Within r2SCAN, Rb2PtP2 [Cmcm] is found to have a computed band gap of 1.0 eV.
Li3BiTe3 [R-3] was studied in HSE06, where its computed band gap equals 2.5 eV.
Within r2SCAN, NaMgNbO4 [P3] is found to have a computed band gap of 4.0 eV.
ZnAu2Br3Cl [Ima2] was studied in TASK, where its computed band gap equals 3.6 eV.
cerium(IV) germanate (CeGeO4) [I41/amd] was studied in r2SCAN+rVV10, where its computed band gap equals 2.0 eV.
Within HSE06, tungsten disulphide (WS2) [P31m] is found to have a computed band gap of 1.1 eV. In experiments on WS2 (layered hexagonal), the band gap is 1.35 eV (indirect, bulk).
Within GW (G₀W₀@r2SCAN), K2MgSe2 [Ibam] is found to have a computed band gap of 4.5 eV.
Within HSE06, CaBeSiO4 [I-4] is found to have a computed band gap of 7.5 eV.
Within r2SCAN, HfIrH3 [Cmcm] is found to have a computed band gap of 0.0 eV.
Within HSE06, ordered CuAs1.5P0.5 [P-1] is found to have a computed band gap of 1.2 eV.
ScIrTe [F-43m] was studied in HSE06, where its computed band gap equals 0.1 eV.
LiPdCuGe [F-43m] was studied in r2SCAN, where its computed band gap equals 0.0 eV.
KCeNiAcO6 [F-43m] was studied in HSE06, where its computed band gap equals 2.8 eV.
NbS2Cl2 [C2/m] was studied in HSE06, where its computed band gap equals 2.3 eV. When it is measured, the band gap is 1.89 eV (single crystal, 298 K, indirect, optical absorption).
Li5OBr3 [Immm] was studied in an optimally tuned hybrid with spin-orbit coupling, where its computed band gap equals 6.9 eV.
CsBiMgSe3 [Cmcm] was studied in HSE06, where its computed band gap equals 1.6 eV.